DFT results

## LaRhCuSn$_{2}$ (space group P2$_{1}$/m, monoclinic)
r2SCAN results
width of hyperbolic range: 0.00 eV
mean interband ε2 from 800 to 2500 nm: 29